With PBEsol, we obtain for NbVIr2O8 (niobium vanadium iridium oxide) (Immm, No. 71) a formation energy from the elements of -1.71 eV atom⁻¹.